First-principles data

r²SCAN+D3(BJ) predicts that Hf_{Ta} in TaPdCu4 (#216) (1 out of 4) (remark: doubtful: the average over energy may be far from the value at the Fermi level itself, and can even change the other way) has a N(E) within ~0.4 eV of EF of 0.445 states/eV per atom.

DFT (PBEsol) gives Ti2VPt (#40) a N(E) within ~0.4 eV of EF of 0.935 states/eV per atom, a G_VRH of 93.25 GPa, a Young's modulus E in the Hill approximation of 241.1 GPa, a highest Γ-point phonon frequency of the simulation cell of 346.8 1/cm, a ΔE_mix vs. Pm-3n Ti3Pt and Pm-3n V3Pt of -15.31 meV/atom and a Poisson's ratio from the Hill-averaged bulk and shear moduli of 0.293.

r2SCAN meta-GGA gives Si2CSn (#40) a N(E) within ~0.4 eV of EF of 0.299 states/eV per atom.

DFT-LDA predicts that BaScSi (#129) has a N(E) within ~0.4 eV of EF of 0.828 states/eV per atom.